Calculated properties

Calculations on ThP2C in R-3m with r2SCAN yield an average volume per atom of 17 Å³ per atom.